With GGA-PBEsol, we obtain for paramontroseite vanadium(IV) oxide (-2.4% biaxial strain in the (010) plane) a lowest optical-branch frequency at the BZ center (negative for an imaginary mode) of 30.15 cm^-1.
With GGA-PBEsol, we obtain for Ca2AlGeP (P21/m) a lowest optical-branch frequency at the BZ center (negative for an imaginary mode) of 71.95 cm^-1.
With HISS, we obtain for Zn2AuAgZr2 (P-6m2) a lowest optical-branch frequency at the BZ center (negative for an imaginary mode) of 87.48 cm^-1.
Calculations on RbSnP (R3m) with r²SCAN yield a lowest optical-branch frequency at the BZ center (negative for an imaginary mode) of 63.78 cm^-1, an average κ_L at room temperature of 3.860 W/m-K, a κ_L (⊥ c, 300 K) of 4.660 W/m-K, a lattice thermal conductivity parallel to c (300 K) of 2.262 W/m-K and an average κ_L at room temperature (isotopically pure) of 4.011 W/m-K.